formula	space group	case	method	remark	formation energy [eV/atom]	expt.
CsMgIrCl$_{6}$	P312	-	PET-MAD-S 1.6 (machine-learned potential)	-	-1.57	-
ordered Cd$_{0.25}$Zn$_{0.5}$Hg$_{0.25}$Se$_{0.75}$Te$_{0.25}$	Cc	-	vdW-DF-C09	doubtful: it includes the strain energy of another functional's geometry	-0.39	-
PtZn$_{2}$Cu$_{4}$	R3m	-	PET-OMat-S (machine-learned potential)	-	-0.06	-
Mg$_{3}$CdN$_{2}$O	P4/mmm	-	DFT-PBEsol	-	-1.01	-
VCrFe	P4/nmm	-	DFT (LDA)	-	-0.13	-
POCl$_{3}$	Pmn2$_{1}$	-	rev-vdW-DF2	-	-1.16	POCl3 (phase not stated): formation enthalpy = -628.9 kJ/mol (298 K)
ordered Zn$_{0.75}$Hg$_{0.25}$Se	Cm	-	vdW-DF	doubtful: it includes the strain energy of another functional's geometry	-0.62	-
C7H7NO2Te4	P21/c	-	r2SCAN+rVV10	doubtful: it includes the strain energy of another functional's geometry	0.01	-
ordered Mg$_{0.5}$Cd$_{0.25}$Hg$_{0.25}$Se$_{0.25}$Te$_{0.75}$	Pm	-	DFT-HSE06	-	-0.77	-
MoRh$_{2}$Al$_{3}$	P4/mmm	-	DFT-r2SCAN	-	-0.79	-
UNi2Al3	P6/mmm	-	rMS-RPBEl	not the ground state	-0.35	-
Nb$_{2}$Cr$_{3}$Mo$_{4}$	P$\bar{3}$m1	-	DFT-r2SCAN	-	0.15	-
InGeSb	Cm	-	PET-MAD-S 1.6 (machine-learned potential)	-	0.14	-
Sc$_{6}$PSb$_{5}$	C2/m	-	DFT-PBEsol	-	-1.05	-
La$_{2}$NiPdZn	Imm2	-	r2SCAN+rVV10	doubtful: it includes the strain energy of another functional's geometry	-0.51	-
Ag12CuIn3	P4/mmm	-	SevenNet-l3i5 (machine-learned potential)	-	-0.01	-
CoGe$_{2}$ (cobalt digermanide)	I4/mmm	-	DFT-HSE06	-	0.42	-
PtVGeSi	P4mm	-	PET-OMat-S (machine-learned potential)	-	-0.29	-
C$_{4}$H$_{9}$NSe$_{3}$	P2$_{1}$2$_{1}$2$_{1}$	-	rVV10	-	-0.01	-
In5Ga3N8	C2/m	-	DFT-HSE06	-	0.21	-
CuInSeS	P1	P1 configuration, 58% heteroatomic pairs	PET-OMat-S (machine-learned potential)	-	-0.44	-
ScMnCl5	C2/c	-	DFT-HSE06	-	-1.97	-
Mg3SSe2	Immm	-	WC	-	-1.41	-
Co$_{3}$Sn$_{2}$	P4/mmm	-	DFT-PBEsol	-	0.11	Co3Sn2 (NiAs type, P63/mmc): formation enthalpy = -56.4 kJ/mol (298 K)
PdNi$_{3}$Au$_{3}$In$_{3}$	P3m1	-	r2SCAN+rVV10	doubtful: it includes the strain energy of another functional's geometry	-0.14	-
ordered CdSi$_{0.5}$Ge$_{0.5}$O$_{3}$	R$\bar{3}$	R$\bar{3}$ configuration, 100% heteroatomic pairs	DFT (LDA)	doubtful: it includes the strain energy of another functional's geometry	-2.16	-
Sc$_{3}$VC$_{2}$P$_{2}$	P$\bar{3}$m1	-	DFT-PBEsol	-	-0.84	-
ordered SnSe$_{0.75}$Te$_{0.25}$	-	2D sheet	DFT-HSE06	doubtful: it includes the strain energy of another functional's geometry	-0.31	-
MnFe$_{3}$PtPd	Pmm2	-	DFT-PBEsol	doubtful	-0.05	-
HfPtS$_{3}$Te	P3m1	-	rev-vdW-DF2	-	-1.01	-
Zn3Mn3Se2Te4	P3m1	-	vdW-DF	doubtful: it includes the strain energy of another functional's geometry	-0.32	-
PtIrCu$_{2}$Al$_{6}$	P3m1	-	DFT-r2SCAN	-	-0.67	-